DFT results

## TiNbF6 (space group Fm-3m), neutral Ti interstitial, 32-atom cell
PBEsol results
total spin moment per cell: 16 μ_B
largest local magnetic moment (spin contribution): 2.137 μ_B

## RuTlTeO6 (space group P312), neutral He interstitial, 27-atom cell
HSE06 results
total spin moment per cell: 3.155 μ_B
largest local magnetic moment (spin contribution): 1.154 μ_B

## AlGa3Se2S2 (space group P3m1, No. 156), neutral aluminum-site vacancy, 32-atom cell
HSE06+D3(BJ) results
remark: doubtful
total spin moment per cell: 1 μ_B

## GaSBr (space group Pmn2_1, No. 31), lead dopant on a gallium site, 1 in 8
MS0 results
total spin moment per cell: 1 μ_B
largest local magnetic moment (spin contribution): 0.297 μ_B

## AlIn2PAs2 (space group P3m1, No. 156), neutral indium-on-arsenic antisite defect (site 2 of 4), 48-atom cell
HSE06 results
remark: doubtful
total spin moment per cell: 0.500 μ_B
largest local magnetic moment (spin contribution): 0.104 μ_B

## WBa2O5 (space group Pnma, No. 62), calcium dopant on a tungsten site, 1 in 4
r²SCAN results
total spin moment per cell: 2 μ_B
largest local magnetic moment (spin contribution): 0.601 μ_B

## K2H2AlOF5 (space group Cmcm, No. 63), mercury dopant on an aluminum site, 1 in 4
r2SCAN+rVV10 results
total spin moment per cell: 1 μ_B
largest local magnetic moment (spin contribution): 0.363 μ_B

## RuGdSr2O6 (space group P2_1/c, No. 14), neutral strontium-on-ruthenium antisite defect, 40-atom cell
r²SCAN results
remark: not the ground state
total spin moment per cell: 34 μ_B
largest local magnetic moment (spin contribution): 6.862 μ_B

## geikielite (TiMgO3), copper dopant on a titanium site, 1 in 14
PBEsol results
total spin moment per cell: 1 μ_B
largest local magnetic moment (spin contribution): 0.431 μ_B

## IrBaSbO6 (space group P312, No. 149), neutral antimony interstitial, 27-atom cell
BLYP results
total spin moment per cell: 1 μ_B
largest local magnetic moment (spin contribution): 0.316 μ_B

## CrCuS2 (space group R3m, No. 160), neutral chromium interstitial, 28-atom cell
PBEsol results
remark: doubtful: the moment doesn't fit the electron count, so bands are partly filled on this k-mesh
total spin moment per cell: 23.22 μ_B
largest local magnetic moment (spin contribution): 2.975 μ_B

## wurtzite-derived BeSiN2, gallium dopant on a beryllium site, 1 in 8
r2SCAN+D3(BJ) results
total spin moment per cell: 1 μ_B
largest local magnetic moment (spin contribution): 0.075 μ_B

## ScAs3S6 (space group P2_1/m, No. 11), silicon dopant on an arsenic site (site 3 of 3), 1 in 12
r2SCAN+D3(BJ) results
total spin moment per cell: 1 μ_B
largest local magnetic moment (spin contribution): 0.203 μ_B

## AgPtO2 (space group C2/m, No. 12), iridium dopant on a platinum site, 1 in 6
PBEsol+SOC results
remark: doubtful: the moment doesn't fit the electron count, so bands are partly filled on this k-mesh
total spin moment per cell: 0.501 μ_B
largest local magnetic moment (spin contribution): 0.201 μ_B
maximum magnitude of the site-projected orbital moment: 0.112 μ_B

## Ba3SiO (space group Imma, No. 74), neutral silicon-site vacancy, 30-atom cell
r²SCAN results
total spin moment per cell: 1.926 μ_B
largest local magnetic moment (spin contribution): 0.090 μ_B

## calcium titanate-type Al2MgO4, sodium dopant on an aluminum site, 8.33% Na
MS1 results
total spin moment per cell: 1.999 μ_B
largest local magnetic moment (spin contribution): 0.528 μ_B

## MnMgTeO6 (space group P312, No. 149), neutral tellurium interstitial, 27-atom cell
EV93 results
remark: not the ground state
total spin moment per cell: 7.001 μ_B
largest local magnetic moment (spin contribution): 2.518 μ_B

## CaOF (space group C2/m, No. 12), nitrogen dopant on an oxygen site, 25% N
PBEsol results
total spin moment per cell: 1 μ_B
largest local magnetic moment (spin contribution): 0.352 μ_B

## 2H-WSe2 (space group P63/mmc), Li substituting for W, 1 in 18
BEEF-vdW results
remark: doubtful: the moment doesn't fit the electron count, so bands are partly filled on this k-mesh
total spin moment per cell: 2.001 μ_B
largest local magnetic moment (spin contribution): 0.158 μ_B

## orthorhombic ScLaO3 (space group Pnma, No. 62), phosphorus dopant on an oxygen site (5-fold site), 8.33% P
r²SCAN results
total spin moment per cell: 1 μ_B
largest local magnetic moment (spin contribution): 0.466 μ_B

## ZnAg2Cl4 (space group I-4, No. 82), selenium dopant on a chlorine site, 12.5% Se
TASK results
total spin moment per cell: 0.996 μ_B

## LaFeAl2O6 (space group R3), neutral Al vacancy (site 1 of 2), 40-atom cell
r²SCAN results
remark: not the ground state
total spin moment per cell: 17 μ_B
largest local magnetic moment (spin contribution): 3.746 μ_B

## Cm3CdO4 (space group R-3m, No. 166), neutral cadmium-site vacancy, 32-atom cell
HSE12 results
total spin moment per cell: 0.030 μ_B
largest local magnetic moment (spin contribution): 6.618 μ_B

## zinc-blende BePo (space group F-43m, No. 216), neutral hydrogen interstitial, 32-atom cell
r2SCAN+D3(BJ)-ATM results
total spin moment per cell: 1 μ_B
largest local magnetic moment (spin contribution): 0.576 μ_B

## AgScNa2F6 (space group R3, No. 146), oxygen dopant on a fluorine site (4-fold site), 1 in 24
r²SCAN results
total spin moment per cell: 1 μ_B
largest local magnetic moment (spin contribution): 0.437 μ_B

## Te4O9 (space group R-3, No. 148), antimony dopant on a tellurium site (6-fold site), 1 in 8
rev-vdW-DF2 results
remark: doubtful: the moment doesn't fit the electron count, so bands are partly filled on this k-mesh
total spin moment per cell: 0.895 μ_B
largest local magnetic moment (spin contribution): 0.055 μ_B

## Ga4In3P4As3 (space group R3m, No. 160), neutral gallium-site vacancy (next to 1 As and 3 P), 42-atom cell
r2SCAN+D3(BJ) results
remark: doubtful: the moment doesn't fit the electron count, so bands are partly filled on this k-mesh
total spin moment per cell: 2.111 μ_B
largest local magnetic moment (spin contribution): 0.310 μ_B

## L12 Pd3Fe, lead dopant on an iron site, 1 in 8
MS-B86bl results
remark: doubtful
total spin moment per cell: 31.74 μ_B

## BaKSb (space group F-43m, No. 216), tellurium dopant on an antimony site, 1 in 8
r²SCAN results
remark: doubtful: the k-mesh, or the interpolation on it, may be too coarse
total spin moment per cell: 0.000 μ_B

## CuAu-type InCuS2, germanium dopant on an indium site, 1 in 8
r²SCAN results
total spin moment per cell: 0.926 μ_B
largest local magnetic moment (spin contribution): 0.130 μ_B

## Ta4SrO11 (space group P6_322, No. 182), molybdenum dopant on a tantalum site (site 2 of 2), 1 in 8
PBEsol results
total spin moment per cell: 1 μ_B
largest local magnetic moment (spin contribution): 0.561 μ_B

## Ir7Cr (space group Fm-3m, No. 225), palladium dopant on an iridium site (next to 12 Ir), 1 in 28
r²SCAN results
remark: doubtful
total spin moment per cell: 7.877 μ_B